crystal	space group	system	method	volume [Å3/atom]
Mg2CdZnO4	P4/mmm	+1% biaxial strain in the (110) plane	MACE-MPA-0 (machine-learned potential)	11